Q: What does PET-OMAD-S+D3(BJ) (machine-learned potential) give for a sheet of BiGaTa2Se8 (P2) (2 layers)?
A: The cleavage energy is 0.73 J/m².

Q: What does rVV10 give for a two-dimensional crystal of lead tin oxide (PbSnO2) (Pmm2, #25) (2 layers thick)?
A: The cleavage energy is 0.51 J/m².

Q: What does DFT (LDA) give for a two-dimensional crystal of 3R-MoS2 (3 layers thick)?
A: The cleavage energy is 0.22 J/m².

Q: What does r2SCAN+D3(BJ) give for a two-dimensional crystal of ordered GaTe0.25Se0.25S0.5 (Cm, #8) (layer count 1)?
A: The cleavage energy is 0.26 J/m².

Task: estimate the DFT (LDA) result for a two-dimensional crystal of WSeTe (R3m, #160) (3 layers thick).
Answer: cleavage energy 0.27 J/m²

Q: What does r2SCAN+rVV10 give for a two-dimensional crystal of ordered W0.5Mo0.5Se2 (Pmma, #51) (2 layers thick)?
A: The cleavage energy is 0.37 J/m².

Q: What does rev-vdW-DF2 give for a sheet of NbSSe (R3m) (2 layers)?
A: The cleavage energy is 0.45 J/m².

Q: What does PBE+D3(BJ) give for a sheet of MnCo2O6 (C2/m) (2 layers)?
A: The cleavage energy is 0.32 J/m².

Task: estimate the PBE+D3(BJ) result for a two-dimensional crystal of Hg2SiO4 (Fddd, #70) (2 layers thick) (remark: doubtful).
Answer: cleavage energy 0.67 J/m²

Task: estimate the r2SCAN+rVV10 result for a sheet of α-SnS (Pnma) (1 layer).
Answer: cleavage energy 0.50 J/m²

Task: estimate the PET-MAD-S 1.6+D3(BJ) (machine-learned potential) result for a two-dimensional crystal of hafnium platinum sulfide (HfPtS4) (P2/m, #10) (3 layers thick).
Answer: cleavage energy 0.39 J/m²

Task: estimate the MACE-MPA-0+D3(BJ) (machine-learned potential) result for a two-dimensional crystal of BiSb3Te6 (Cm, #8) (2 layers thick).
Answer: cleavage energy 0.50 J/m²

Q: What does PBE+D3(BJ) give for a two-dimensional crystal of Sb2Se3 (Pnma, #62) (2 layers thick)?
A: The cleavage energy is 0.55 J/m².

Q: What does PBE+D3(BJ) give for a two-dimensional crystal of 4H-SnS2 (P63mc, #186) (layer count 1)?
A: The cleavage energy is 0.32 J/m².

Task: estimate the rev-vdW-DF2 result for a two-dimensional crystal of SnSTe (P3m1, #156) (2 layers thick).
Answer: cleavage energy 0.33 J/m²

Q: What does PBE+D3(BJ) give for a two-dimensional crystal of indium telluride (InTe) (P-6m2, #187) (2 layers thick)?
A: The cleavage energy is 0.32 J/m².

Q: What does r2SCAN+rVV10 give for a two-dimensional crystal of WReS3Te (P21/m, #11) (3 layers thick)?
A: The cleavage energy is 0.39 J/m².

Q: What does PBE+D3(BJ) give for a two-dimensional crystal of ordered W0.25Mo0.75Se0.25Te1.75 (Pm, #6) (2 layers thick)?
A: The cleavage energy is 0.59 J/m².

Task: estimate the rev-vdW-DF2 result for a two-dimensional crystal of iron chloride (FeCl2) (R-3m, #166) (2 layers thick).
Answer: cleavage energy 0.24 J/m²

Task: estimate the PBE+D3(BJ) result for a two-dimensional crystal of CeZrO2S2 (R3m, #160) (layer count 1).
Answer: cleavage energy 0.39 J/m²

Task: estimate the PBE+D3(BJ) result for a two-dimensional crystal of hafnium telluride (HfTe2) (P-3m1, #164) (3 layers thick).
Answer: cleavage energy 0.55 J/m²

Task: estimate the PBE+D3(BJ) result for a two-dimensional crystal of tin zinc selenide (SnZnSe2) (R3m, #160) (3 layers thick).
Answer: cleavage energy 0.44 J/m²

Task: estimate the SevenNet-l3i5+D3(BJ) (machine-learned potential) result for a sheet of alpha-PtO2 (P-3m1) (3 layers).
Answer: cleavage energy 0.71 J/m²

Task: estimate the PBE+D3(BJ) result for a two-dimensional crystal of Ge5SiAsP5 (Cm, #8) (2 layers thick).
Answer: cleavage energy 0.51 J/m²

Q: What does r2SCAN+D3(BJ) give for a two-dimensional crystal of ordered InSe0.5S0.5 (P63mc, #186) (3 layers thick)?
A: The cleavage energy is 0.26 J/m².

Q: What does DFT (LDA) give for a two-dimensional crystal of tantalum tin sulfide (TaSnS4) (P2/m, #10) (layer count 1)?
A: The cleavage energy is 0.23 J/m².

Task: estimate the PBE+D3(BJ) result for a two-dimensional crystal of ordered Hf0.5Zr0.25Ti0.25S2 (C2/m, #12) (layer count 1).
Answer: cleavage energy 0.43 J/m²

Q: What does PBE+D3(BJ) give for a two-dimensional crystal of tin zinc oxide (Sn3ZnO4) (Amm2, #38) (2 layers thick)?
A: The cleavage energy is 0.45 J/m².

Task: estimate the optB86b-vdW result for a two-dimensional crystal of WSTe (R3m, #160) (layer count 1).
Answer: cleavage energy 0.50 J/m²

Task: estimate the PBE+D3(BJ) result for a sheet of beta-GaS (P63/mmc) (2 layers).
Answer: cleavage energy 0.30 J/m²

Q: What does PBE+D3(BJ) give for a two-dimensional crystal of 3R-MoSSe (2 layers thick)?
A: The cleavage energy is 0.61 J/m².

Q: What does r2SCAN+D3(BJ) give for a two-dimensional crystal of BiSbTe3 (P2/m, #10) (2 layers thick)?
A: The cleavage energy is 0.32 J/m².